Sn₅C₄Ge (R3m), -1.5% biaxial strain in the (0001) plane / rev-vdW-DF2 / average volume per atom: 18 A^3/atom
Al₂SeS (R3m) / PBE+D3(BJ) / formation energy from the elements: -0.8 eV atom⁻¹
SnZnO2 (P4/nmm) / r2SCAN meta-GGA (remark: doubtful: it includes the strain energy of another functional's geometry) / formation energy from the elements: -1.3 eV atom⁻¹
TiTaO4 (I-4m2), +2% uniaxial strain along [100], other dimensions held / DFT (PBE) / net magnetic moment μ: 0.1 μB per atom
Sb8Se3Te (P3m1) / r2SCAN meta-GGA (remark: doubtful) / near-Fermi-level density of states (DOS, window half-width ≈ 0.4 eV): 0.422 states/eV per atom
NbSSe (P6̄m2), P-6m2 order with 5% unlike pairs / r2SCAN meta-GGA (remark: doubtful: it includes the strain energy of another functional's geometry) / energy difference ΔE with respect to the P6̄m2 arrangement having 30% dissimilar-atom pairs: -3.904 meV/atom
LiAgSiO₃ (Pmm2) / r2SCAN meta-GGA / computed direct band gap: 1.893 eV
Sc₂Nb₂AuCu intermetallic (Cm), -0.75% biaxial strain in the (001) plane / DFT (PBEsol) / distance from Au to its farthest first-shell neighbor: 3.157 Å
SeMoO₆ (P4/mmm) / PET-MAD-S 1.6 (machine-learned potential) / average volume per atom: 13 A^3/atom
barium strontium cadmium antimonide BaSrCd₄Sb₄ (P2/m) / PET-OMat-S (machine-learned potential) / average volume per atom: 33 A^3/atom
Mg₂GeSiO₆ (Cc), +2.4% uniaxial strain along [010] / TPSS / hole effective mass (harmonic mean over directions): 3.964 m_0
Te (Pm3̄m) / revPBE / near-Fermi-level density of states (DOS, window half-width ≈ 0.2 eV): 0.538 states/eV per atom / average electron speed at the Fermi level: 16.12 10⁵ m/s